r2SCAN+rVV10 run on monoclinic Ca2HgCl6 (space group C2/m) finished: valence-band hole effective mass at an angle of 13° to c = 1.3 m_e, effective mass of holes at 13° to the bc-plane normal = 2.4 m_e, mh* along b = 2.5 m_e
r²SCAN run on monoclinic FrY(CO3)2 (space group C2/c) finished: effective mass of holes at an angle of 17° to [101] = 1.5 m_e, mh* along b = 4.2 m_e, effective mass of holes at an angle of 5° to [10−1] = 16 m_e
r2SCAN+rVV10 run on triclinic C14H26CdN2O12 (space group P-1) finished: effective mass of holes at an angle of 2° to [1−1−1] = 8.9 m_e, effective mass of holes at an angle of 27° to [11−1] = 26 m_e
r²SCAN run on double perovskite Sr2ZnUO6 finished: mh* along b = 1.1 m_e, effective mass of holes at an angle of 10° to [10−1] = 1.8 m_e, effective mass of holes at an angle of 25° to [101] = 2.2 m_e
r²SCAN run on monoclinic SrCaTi2Ge2O10 (space group P2_1) finished: effective mass of holes at an angle of 10° to [101] = 1.5 m_e, effective mass of holes at an angle of 6° to [10−1] = 4.4 m_e, mh* along b = 16 m_e
r²SCAN run on tetragonal GeSi2As4 (space group I-42m) finished: effective mass of holes in the a–b plane = 0.23 m_e, hole effective mass along [001] = 0.34 m_e
r2SCAN+rVV10 run on monoclinic Ba2Cu2UTe5 (space group C2/m) finished: mh* along b = 0.42 m_e, hole effective mass at 12 degrees from the crystallographic a direction = 0.97 m_e, m* of holes at 12° from the normal to (001) = 2.6 m_e
r²SCAN run on monoclinic Pb3ZrTi2O9 (space group Cm) finished: mh* along b = 0.47 m_e, m* of holes at 32° from the normal to (001) = 0.50 m_e, hole effective mass at 32 degrees from the crystallographic a direction = 1.2 m_e
r²SCAN run on tetragonal Sc2P3N7 (space group P-42_1m) finished: effective mass of holes in the a–b plane = 2.2 m_e, hole effective mass along [001] = 1.3 m_e
r2SCAN+rVV10 run on Ag2HgSiTe2Se2 (space group Fmm2) finished: hole effective mass along the a axis = 0.24 m_e, mh* along b = 1.1 m_e, hole effective mass along [001] = 5.2 m_e
r²SCAN run on orthorhombic NaMnPaS4 (space group Imma) finished: hole effective mass along the a axis = 0.80 m_e, mh* along b = 6.7 m_e, hole effective mass along [001] = 36 m_e
r²SCAN run on monoclinic CaGe(PO4)2 (space group C2/m) finished: effective mass of holes at an angle of 15° to [10−1] = 1.3 m_e, mh* along b = 1.4 m_e, effective mass of holes at an angle of 9° to [101] = 22 m_e
r2SCAN+rVV10 run on hexagonal Cs3Nb2Br9 (space group P6_3/mmc) finished: effective mass of holes in the a–b plane = 2.6 m_e
r²SCAN run on LaCu2CmO4 (space group P-3m1) finished: effective mass of holes in the a–b plane = 13 m_e, hole effective mass along [001] = 42 m_e
r²SCAN run on trigonal YMgCuP2 (space group P3m1) finished: effective mass of holes in the a–b plane = 0.25 m_e, hole effective mass along [001] = 0.85 m_e
r2SCAN+U run on rhombohedral NiRuF6 (space group R-3) finished: effective mass of holes in the a–b plane = 17 m_e, hole effective mass along [001] = 12 m_e
r²SCAN run on 2-manganese tetraphosphide (space group P-1) finished: hole effective mass at 36 degrees from the crystallographic a direction = 0.88 m_e, valence-band hole effective mass at an angle of 41° to c = 1.5 m_e, m* of holes at 18° from the normal to (001) = 3.5 m_e
r2SCAN+U run on monoclinic lithium chromium pyrophosphate (space group P2_1) finished: hole effective mass at 2 degrees from the crystallographic a direction = 3.0 m_e, mh* along b = 7.5 m_e, m* of holes at 2° from the normal to (001) = 27 m_e
r2SCAN+rVV10 run on BaSn2S3 (space group C2/c) finished: effective mass of holes at an angle of 14° to [101] = 0.51 m_e, mh* along b = 0.58 m_e, effective mass of holes at an angle of 11° to [10−1] = 3.4 m_e
r²SCAN run on rhombohedral NaPaN2 (space group R-3m) finished: effective mass of holes in the a–b plane = 0.75 m_e, hole effective mass along [001] = 3.8 m_e
r2SCAN+rVV10 run on triclinic C11H19N4O4P (space group P-1) finished: m* of holes at 14° from the normal to (001) = 28 m_e
r²SCAN run on Lu5Tc2O12 (space group C2/m) finished: hole effective mass at 4 degrees from the crystallographic a direction = 4.5 m_e, mh* along b = 7.0 m_e, m* of holes at 4° from the normal to (001) = 15 m_e
r²SCAN run on trigonal Sr3PuRe2N8 (space group P-3m1) finished: effective mass of holes in the a–b plane = 3.2 m_e, hole effective mass along [001] = 2.6 m_e
r2SCAN+rVV10 run on stannite Cu2ZnSiTe4 (space group I-42m) finished: effective mass of holes in the a–b plane = 0.41 m_e, hole effective mass along [001] = 0.42 m_e